[LDA] PdPt₄ (R-3m, no. 166): E_form = -0.02 eV atom⁻¹
[OFR2] Sn₂TiSe₆ (C2/m, no. 12) (remark: doubtful: it includes the strain energy of another functional's geometry): E_form = -0.63 eV atom⁻¹
[PBEsol] NiIrSi₄ (R-3m, no. 166): E_form = -0.51 eV atom⁻¹
[SCAN] Pb₅SSe₄ (R3m, no. 160) (remark: doubtful: it includes the strain energy of another functional's geometry): E_form = -0.42 eV atom⁻¹
[OFR2] Pd₂Lu₂Ge (Immm, no. 71): E_form = -0.84 eV atom⁻¹
[LDA] ZnAl2Se3Te (P1): E_form = -0.73 eV atom⁻¹
[HSE06] ZnHg₂MgTe₄ (P-4m2, no. 115): E_form = -0.54 eV atom⁻¹
[LDA] LuFeNO (P4/mmm) (remark: doubtful: it includes the strain energy of another functional's geometry): E_form = -1.61 eV atom⁻¹